DFT results

VTiO₃ (R-3) by DFT-HSE06 -> calculated minimum direct band gap 2.07 eV, ρ_calc 4.69 g/cc, energy relative to the most stable decomposition products -21 meV/atom
GaAlAsP (R3m) by derived from AFQMC on cohesion (with the RPA's size correction) -> correlation energy contribution to cohesion 1.65 eV atom⁻¹